DFT results

Calculations on the initial uptake of MoO2Cl2 after the inhibitor aniline (100 Pa; a layer with a one-molecule gap in each cell wherever it stays) on bare Mo(110) versus 4H-SiC(0001), with one OH on each top Si atom (precursor partial pressure 10 Pa) with transition-state theory on optB88-vdW//r2SCAN+rVV10 (no better than guessing on published processes) (remark: r2SCAN+rVV10 missed its lab check on sticking probabilities; first steps on ideal surfaces, not a film's selectivity; this approach missed its lab check on selectivity; uptake on Mo(110) may be too high; uptake on hydroxylated SiC is rough) yield a base-10 logarithm of the Mo(110)-to-hydroxylated-SiC uptake rate ratio at 250 °C of 8.5, a base-10 logarithm of the Mo(110)-to-hydroxylated-SiC uptake rate ratio at 400 °C of 7.9 and a base-10 logarithm of the Mo(110)-to-hydroxylated-SiC uptake rate ratio at 550 °C of 7.5.